According to r2SCAN+rVV10, a single Bi adatom at a close-packed step on the Mo(110) surface (remark: the slab's magnetism may be an artefact) has an adatom energy at the step bottom relative to the terrace of -0.474 eV.

At the PBEsol level, a lone Ir adatom on stepped Au(111) at the B step (triangular microfacet) (remark: the adatom is metastable, as it's lower once it enters or rearranges the surface; functionals disagree on its spin) shows an adatom energy at the step bottom relative to the terrace of -1.253 eV.

At the r2SCAN+rVV10 level, the Hf monomer at an A step (square microfacet) on Pt(111) (remark: the adatom is metastable, as it's lower once it enters or rearranges the surface; the slab's magnetism may be an artefact) shows an adatom energy at the step bottom relative to the terrace of -1.602 eV.

According to RPBE, a single Zr adatom at a B step (with a triangular microfacet) of Ti(0001) has an adatom energy at the step bottom relative to the terrace of -0.893 eV.

At the r2SCAN+rVV10 level, the Au monomer at an A step (square microfacet) on Os(0001) shows an adatom energy at the step bottom relative to the terrace of -0.969 eV.

At the r2SCAN+rVV10 level, the Co monomer at an A step (square microfacet) on Pd(111) (remark: the adatom is metastable, as it's lower once it enters or rearranges the surface; the slab's magnetism may be an artefact) shows an adatom energy at the step bottom relative to the terrace of -0.941 eV.

At the r2SCAN+rVV10 level, a single Mo adatom at a B step (with a triangular microfacet) of fcc Co(111) (remark: the adatom is metastable, as it's lower once it enters or rearranges the surface; functionals disagree on its spin) shows an adatom energy at the step bottom relative to the terrace of -0.710 eV.

According to PBEsol, the Mn monomer at an A step (square microfacet) on Zn(0001) (remark: the adatom is metastable, as it's lower once it enters or rearranges the surface) has an adatom energy at the step bottom relative to the terrace of -0.926 eV.

According to r2SCAN+rVV10, a single Pt adatom at a B step (with a triangular microfacet) of Ag(111) (remark: the adatom is metastable, as it's lower once it enters or rearranges the surface) has an adatom energy at the step bottom relative to the terrace of -1.000 eV.